Computed values

* ReCuBa₂N₄ (space group P2₁/m, monoclinic): Meep, on r2SCAN with the gap of HSE06 193 nm extinction ratio as a wire-grid polarizer 33.0 dB, wire grid polarizer transmission (193 nm) 28 %
* InAgBaTe₂ (space group R3m, rhombohedral): r2SCAN heat of formation -0.93 eV per atom
* B₆As (space group R-3m, rhombohedral): r2SCAN volumetric mass density 3.59 g/cm3, energy relative to competing phases -180 meV/atom, cohesion energy 5.90 eV per atom; vs measured: density 3.583 g/cm³ (boron carbide type, rhombohedral, 300 K, X-ray)
* GaSiAsSe (space group R3m, rhombohedral): HSE06 with spin-orbit coupling where it matters, averaged at 300 K, over all directions avg. mh* at the HSE06 level 0.34 mₑ
* In₃CdAsSe₄ (space group R3m, rhombohedral): an optimally tuned hybrid (PBE-based) tuned SR EXX fraction 29.8 %, second central moment of the Wannier function used in the tuning procedure 2.69 Å²
* Co₂Fe₇ (space group P-3m1, trigonal), (12-33) slab: r2SCAN workfunction 4.18 eV
* SnIrV (space group F-43m, cubic), temperature: 300, grain: 50: Boltzmann equation in PET-MAD, on a structure that the potential relaxed and DFT didn't mean LTC at room temperature (phonon Boltzmann equation, machine-learned force field) 10.24 W/(m·K), highest principal lattice thermal conductivity at room temperature from the Peierls–Boltzmann equation with a machine-learned force field 10.24 W/(m·K), κL along the lowest-κ direction at room temperature (MLIP, BTE) 10.24 W/(m·K), ratio of κL along the most conductive direction to that along the least conductive at room temperature (Boltzmann transport, ML interatomic potential) 1.00, average lattice thermal conductivity without isotope scattering at room temperature from the Boltzmann transport equation with a machine-learned interatomic potential 10.35 W/(m·K), average fractional linewidth Γ/ω at room temperature from the phonon BTE with an ML potential 0.96 %
* Ta₃Zr₈SbO₂₆ (space group Pnc2, orthorhombic), (001) slab: PBEsol (remark: may be polar) surface energy γ 1.67 J/m²
* Cu2Al2Te3Se (space group C2): r2SCAN+rVV10 shear modulus μ 28 GPa, elastic modulus (E) 73 GPa
* SnPt₂CaO₆ (space group P2/m, monoclinic), temperature: 300: HSE06 largest eigenvalue of the κl tensor at room temperature (HSE06 + BTE) 33.31 W/(m·K), average isotopically pure lattice thermal conductivity at room temperature (BTE, HSE06) 30.84 W/(m·K), 4ph share of the total scattering rate of heat-carrying phonons at room temperature (HSE06 phonon BTE) 4.3 %, thermal-conductivity-weighted median phonon mean free path at room temperature from HSE06 BTE calculations 168.3 nm, a-axis lattice thermal conductivity at room temperature (BTE, HSE06) 27.13 W/(m·K), κ_lat along the b axis at room temperature from the phonon Boltzmann equation in HSE06 33.31 W/(m·K)
* Li5Si3 (space group R-3m): r2SCAN shear modulus μ 23 GPa, elastic modulus (E) 55 GPa
* Ta₂PaB₃O₁₂ (space group Fddd, orthorhombic): r2SCAN mean atomic volume 9.5 Å³/atom
* MgCdSb2 (space group P212121), temperature: 300, bands: hse06, carriers: electrons, doping: 19: AMSET without the carriers' screening of phonons (r2SCAN's bands fitted to HSE06's, with spin-orbit coupling) thermoelectric power from AMSET for 10¹⁹ electrons/cm³ at room temperature -275 uV/K, maximum n-type power factor at room temperature (AMSET) 27.8 μW/(cm K²), maximum n-type power factor along the best axis at room temperature (AMSET) 32.6 μW/(cm K²), n-type power factor anisotropy at room temperature (AMSET, best-axis peak over worst-axis value at the same doping) 1.7, maximum n-type thermoelectric figure of merit at room temperature for an assumed κL 0.58
* chalcopyrite InGaP2 (space group I-42d), carriers: holes: a model fitted to full electron-phonon transport (PBEsol, on bands fitted to HSE06's, with spin-orbit coupling) optimal orientation-averaged p-type S²σ from a model fitted to full e-ph matrix elements 24 μW/(cm K²)
* BaB₂C₁₆ (space group Cmmm, orthorhombic), (001) slab: r2SCAN surface energy γ 0.36 J/m²
* Th₄Ca₂P₅ (space group R-3m, rhombohedral): r2SCAN, for the best-conducting or the mean polarisation lowest plasmon energy for the electric field along the most conductive direction or averaged over directions 1.64 eV
* Zn₃TeSe₂ (space group Cc, monoclinic): r2SCAN's bands fitted to HSE06's (with spin-orbit coupling) E_CBM − E_VBM of the bands used (HSE06+SOC) 2.09 eV
* Li₄C₄Sb (space group P2₁/m, monoclinic): PBEsol calculated band gap 0.00 eV
* Zn₁₅Mg₂Na₂ (space group R-3m, rhombohedral): r2SCAN, from the optical spectrum plasma frequency of the conduction electrons 5.44 eV
* GeSiBr (space group P6₃/mmc, hexagonal): rev-vdW-DF2 volumetric mass density 3.84 g/cm3, energy relative to competing phases 47 meV/atom
* CsKPdP2 (space group Cmcm): TASK calculated difference between the minimum direct gap and the fundamental gap with the TASK functional 0.06 eV
* Mo₂WScLiO₈ (space group Cmc2₁, orthorhombic): HSE06 calculated minimum direct band gap 2.44 eV, calculated SOC-corrected band gap 2.43 eV, volumetric mass density 6.43 g/cm3, energy relative to competing phases 1 meV/atom
* Ga₂AuLiTe₄ (space group P-4m2, tetragonal): HSE06 calculated minimum direct band gap 0.48 eV
* SiPF₇ (space group P1, triclinic): r2SCAN+rVV10 heat of formation -3.00 eV per atom
* AcKO₂ (space group P2₁/c, monoclinic): r2SCAN+rVV10 volumetric mass density 6.40 g/cm3, cohesion energy 5.33 eV per atom
* AgBTe₂ (space group I-42d, tetragonal): HSE06+D3 (remark: without LO-TO splitting) highest optical phonon frequency at Γ 572 1/cm
* Mg4InGa3Sb4Se4 (space group Pm): r2SCAN+rVV10 volumetric mass density 4.52 g/cm3, energy relative to competing phases 67 meV/atom, cohesion energy 3.33 eV per atom
* VTi₄CN₄ (space group I4/mmm, tetragonal): r2SCAN heat of formation -1.65 eV per atom
* La3Ge4Si2N11 (space group P4bm): r2SCAN shear modulus μ 82 GPa, elastic modulus (E) 203 GPa
* Sc₃B₅C (space group P-62m, hexagonal), (30-32) slab: r2SCAN surface energy γ 2.60 J/m²
* WThO₅ (space group P-1, triclinic): r2SCANh high-frequency relative permittivity 4.55, lowest optical phonon frequency ω_opt(Γ) 69 1/cm, highest zone-centre phonon wavenumber with the longitudinal-optical (LO) correction 950 1/cm
* MgP2N4 (space group R-3): HSE06 calculated band gap 6.18 eV